First-principles data

Ni-Rh-Pt compound Ni3RhPt2 (space group P2/m), (001) facet by r2SCAN => O adsorption energy (r2SCAN) 0.86 eV